DFT results

crystal; space group; system; theory; remark; result
Cu (110) surface, no adsorbates; -; etch step CHF3(g) → CHF2 (on 2 Cu) + F (on 2 Cu) (CHF3 breaking its C-F bond), cell area 1.08 nm²; transition-state theory on RPBE//r2SCAN+rVV10; not checked against measurements; "log10 of the rate of crossing the barrier in s⁻¹ (from the gas at 1 Torr, per free site, 25 °C) -25.4; log10 of the rate of crossing the barrier in s⁻¹ (from the gas at 1 Torr, per free site, 250 °C) -12.9; log10 of the rate of crossing the barrier in s⁻¹ (from the gas at 1 Torr, per free site, 600 °C) -6.0"
MFM capacitor at V = 0 (film: Pca21 ZrO₂ (001), both electrodes: W (110)); -; 8 cation planes thick, bcc W strained to fit the film, abrupt single-domain model, polarization counted from cubic fluorite, with 1/2 O removed for each outermost cation at its top interface, polarized away from the top interface; PBEsol on r2SCAN+rVV10 geometries; the same calculation in HSE06 missed its lab check; "electron barrier (interface that the polarization points away from) 1.14 eV; electron barrier (interface that the polarization points toward) 1.62 eV; hole barrier (interface that the polarization points away from) 2.71 eV; hole barrier (interface that the polarization points toward) 2.24 eV"
Mo2C; Pbcn; In migration by the vacancy mechanism, on Mo's site, paired with a vacancy of Mo, axes a < c < b; RPBE on r2SCAN geometries; the same calculation in r2SCAN missed its lab check; activation energy of diffusion at a fixed vacancy concentration 2.41 eV
Nb; #229; vacancy-mediated migration of Y, substitutional on the Nb site, paired with V_Nb; PBEsol on r2SCAN geometries; the same calculation in r2SCAN missed its lab check on differences between solutes; "activation energy of diffusion with equilibrium vacancies 2.85 eV; activation energy of diffusion at a fixed vacancy concentration -0.01 eV"
amorphous In-Ga-Zn oxide (In:Ga:Zn = 5:1:3); -; "O atom (neighbours Ga at 1.89 Å (which has 5 O), In at 2.11 Å (4 O), In at 2.42 Å (6 O), In at 2.61 Å (6 O); 2.82 Å from the defect) at an O vacancy with one H 2.5 Å away (charge -1; as H on metal; the missing O was bonded to 2 In, 1 Ga and 1 Zn; the metals nearest to the vacant site are In at 1.8 Å, In at 1.9 Å, In at 2.7 Å, In at 3.3 Å and Ga at 3.6 Å)"; LAK ΔSCF on r2SCAN geometries; "not checked against measurements; a learned potential made the glass; it may ionize in a larger cell; metals trap two of the electrons, and in HSE06 such forms are almost never as stable as charge +1; without the cell's charged background, about 0.2 eV higher per unit of positive charge"; core-level O 1s binding-energy shift (relative to its element's mean in the defect-free film) -1.14 eV
amorphous WO3; -; reaction W-O + HF → W-F + H-O of one molecule with one W-O bond, at one 1.94 Å bond picked as typical, with the attacked W bonded to 6 O, and the leaving O to 2 W at an angle of 121° to the bond, before the molecule comes; r2SCAN+rVV10; "a learned potential made the glass; its cells are open ones, with large voids"; "Bader charge of the attacked W 3.04 e; Bader charge of the leaving O -1.03 e"
an O vacancy near the interface of Al2O3 on GaN(0001); -; 1.1 Å into the amorphous Al2O3 from interface 1, the Ga face, (0001), of GaN against Al2O3; DFT-r2SCAN; "one site in one model; a metastable level in HSE06; includes a wider rearrangement of the stack; a lower structure may be missing; the same calculation in HSE06 missed its lab check"; transition level above valence band of GaN (+2/+1) 1.85 eV
polar orthorhombic (Pca21) Hf0.5Zr0.5O2 with La on 12.5% of the cation sites, Ti on 6.25% of the cation sites and compensating vacancies on 3.12% of the O sites; -; stress-free, one quasi-random Hf13Zr13La4Ti2O62 cell, single domain, axis 1 the long one and 3 along the polarization as counted from fluorite; DFT-r2SCAN; not checked against measurements; "elastic constant C44 63 GPa; elastic constant C55 54 GPa; elastic constant C66 80 GPa"
first TS of the aqueous Ti(OH)₃-OTi(OH)₃ + HCl reaction (Ti-O bond breaking, cluster model of TiO₂); -; "3 further explicit waters, etchant at 1 mol/L, its parts already together, a path on which the metal first binds the new group; at this point: Ti-Cl forms"; ωB97M-V/SMD//B3LYP-D4; -; Ti-Cl Wiberg bond order (forming bond) 0.13
Zn-doped AlSb (F-43m, 6.25% of Al sites substituted, 1.1×10²¹ cm⁻³); -; host at its undoped r2SCAN+rVV10 lattice constants, with regularly spaced neutral dopants; DFT-r2SCAN; not checked against measurements; change from spin-orbit coupling in the Fermi level's depth in the band (undoped host with as many holes in rigid bands) 0.159 eV
W in place of Sc at the Σ = 3 (112) symmetric tilt grain boundary (tilt axis [11̄0]) in L1_2 Al₃Sc; -; solute on the most highly compressed Sc site, 1.64 nm² of boundary per solute atom; DFT-r2SCAN; not checked against measurements; segregation energy from a substitutional site in bulk Al3Sc (negative if bound) -1.23 eV
tetragonal (P42/nmc) phase of ZrO₂ doped with Ga on 12.5% of cation sites, with 3.12% of the O sites vacant for charge compensation; -; epitaxially strained to the (111) plane of the polar phase at +2% biaxial strain, in its own lowest-energy orientation, single Zr₂₈Ga₄O₆₂ SQS; HSE06 on r2SCAN+rVV10 geometries; "the same calculation in r2SCAN+rVV10 missed its lab check; the polar phase is strongly distorted; the tetragonal cell is distorted, and is tetragonal only on average"; energy relative to the polar Pca21 film -24.8 meV per formula unit